DFT results

Calculations on Be2SnZn2Te5 (Imm2) with r²SCAN (remark: without LO-TO splitting) yield a highest phonon wavenumber at q = 0 (without LO–TO splitting) of 477 1/cm.
Calculations on AgInSiSe4 (I-4) with r²SCAN yield a lowest zone-centre optic mode frequency (negative when imaginary) of 45.38 1/cm, an ε_∞ (isotropic average) of 6.915 and a n_avg (long-wavelength limit, mean over directions) of 2.630.